Computed values

At the hybrid DFT (HSE06) level, trigonal WTiSi₂C₄ (P3m1) (P3m1 configuration, 10% heteroatomic pairs) (remark: doubtful: it includes the strain energy of another functional's geometry) shows an energy relative to the P3m1 order with 20% unlike pairs of 12.47 meV/atom.